Computed values

We ran DFT (PBE) on a neutral Sn interstitial in SnSi4 [Cm] (30-atom cell) and found that its largest shift of a host atom is 2.547 Å.
We ran r2SCAN meta-GGA on the neutral H_{i} defect in θ-TaN (36-atom cell) and found that its largest shift of a host atom is 0.065 Å.
We ran DFT (PBE) on a neutral Al interstitial in Ga2Al3Sb4As [Cm] (30-atom cell) and found that its largest shift of a host atom is 2.623 Å.
We ran DFT (PBE) on the neutral B_{i} defect in Al3Zr [C2/m, #12] (32-atom cell) and found that its largest shift of a host atom is 0.496 Å.
We ran DFT (PBE) on a neutral N interstitial in Ge2SiN4 [Cc] (28-atom cell) and found that its largest shift of a host atom is 0.903 Å.
We ran DFT (PBE) on the neutral Ge_{i} defect in PbSi2Ge3 [P3m1, #156] (24-atom cell) and found that its largest shift of a host atom is 1.852 Å.
When the neutral Te_{i} defect in ReMoS3Te [P3m1, #156] (24-atom cell) is calculated with PBE+D3(BJ), the largest shift of a host atom is 3.058 Å.
When the neutral O_{i} defect in NbC [P63/mmc, #194] (36-atom cell) is calculated with DFT (PBE), the largest shift of a host atom is 0.580 Å.
We ran DFT-LDA on the neutral N_{i} defect in GaMg2Li [Fm-3m, #225] (32-atom cell) and found that its largest shift of a host atom is 0.336 Å.
When the neutral Na_{i} defect in Nb2LiNaO6 [R3, #146] (40-atom cell) is calculated with DFT (PBE), the largest shift of a host atom is 0.544 Å.
We ran r2SCAN meta-GGA on the neutral Cu_{i} defect in ordered Sn0.25Si0.75 [R3m, #160] (28-atom cell) and found that its largest shift of a host atom is 0.044 Å.
When the neutral H_{i} defect in Ga4Te2SeS [P3m1, #156] (32-atom cell) is calculated with PBE+D3(BJ), the largest shift of a host atom is 0.726 Å.
When the neutral Cu_{i} defect in HgZn2SeTe2 [P3m1, #156] (24-atom cell) is calculated with DFT (PBEsol), the largest shift of a host atom is 0.125 Å.
We ran PBE+D3(BJ) on the neutral Se_{i} defect in SnSSe [P21/m, #11] (under +1.6% of biaxial strain in the (100) plane ({0001} on the underlying hexagonal axes), 24-atom cell) and found that its largest shift of a host atom is 0.518 Å.
When the neutral La_{i} defect in anti-Th3P4-type La4Sb3 (28-atom cell) is calculated with DFT (PBE), the largest shift of a host atom is 0.317 Å.
We ran DFT (PBEsol) on a neutral O interstitial in Si2GeN4 [P21/m] (28-atom cell) and found that its largest shift of a host atom is 0.163 Å.
We ran DFT (PBE) on the neutral Zr_{Ti} defect in Ti2ZrPb3O9 [Cmm2, #35] (30-atom cell) and found that its largest shift of a host atom is 0.135 Å.
We ran DFT (PBE) on a neutral F interstitial in AgCrSe2 [R3m] (under +1% of biaxial strain in the (0001) plane, 28-atom cell) and found that its largest shift of a host atom is 1.861 Å.
When the neutral S_{i} defect in LuNaS2 [R-3m, #166] (28-atom cell) is calculated with DFT (PBE), the largest shift of a host atom is 1.029 Å.
When the neutral H_{i} defect in hcp Ru (36-atom cell) is calculated with r2SCAN meta-GGA, the largest shift of a host atom is 0.037 Å.
When the neutral Ag_{i} defect in BiAgS2 [R-3m, #166] (28-atom cell) is calculated with DFT (PBEsol), the largest shift of a host atom is 0.431 Å.
When the neutral O_{i} defect in CaCl2-type SiO2 [Pnnm, #58] (under +0.8% of biaxial strain in the (100) plane, 24-atom cell) is calculated with DFT (PBEsol), the largest shift of a host atom is 0.803 Å.
When a neutral Ge interstitial in diamond-cubic Ge [Fd-3m] (32-atom cell) is calculated with DFT (PBE), the largest shift of a host atom is 0.134 Å.
We ran r2SCAN meta-GGA on the neutral Cu_{i} defect in ordered InAs0.5Sb0.5 [P3m1, #156] (36-atom cell) and found that its largest shift of a host atom is 0.067 Å.
When the neutral N_{i} defect in epsilon-Ti2N (24-atom cell) is calculated with r2SCAN meta-GGA, the largest shift of a host atom is 0.074 Å.
When the neutral C_{i} defect in face-centered cubic Au (27-atom cell) is calculated with DFT (PBEsol), the largest shift of a host atom is 0.098 Å.
When the neutral S_{i} defect in Zn4SSe2Te [P3m1, #156] (32-atom cell) is calculated with DFT (PBE), the largest shift of a host atom is 1.107 Å.
When a neutral Al interstitial in Ga5AlAs6 [P3m1] (36-atom cell) is calculated with DFT (PBEsol), the largest shift of a host atom is 2.561 Å.
We ran DFT (PBEsol) on the neutral C_{i} defect in Al4CuRu [P4/mmm, #123] (24-atom cell) and found that its largest shift of a host atom is 0.194 Å.
When the neutral Cu_{i} defect in ordered Cd0.5Zn0.5Te [P1, #1] (32-atom cell) is calculated with r2SCAN meta-GGA, the largest shift of a host atom is 0.120 Å.
We ran DFT (PBEsol) on a neutral Ti vacancy (3-fold site) in MnTi2SnO6 [R3] (40-atom cell) and found that its largest shift of a host atom is 0.647 Å.
We ran PBE+D3(BJ) on the neutral Li_{i} defect in 1T-TiSe2 (under -3.6% of biaxial strain in the (0001) plane, 27-atom cell) and found that its largest shift of a host atom is 0.064 Å.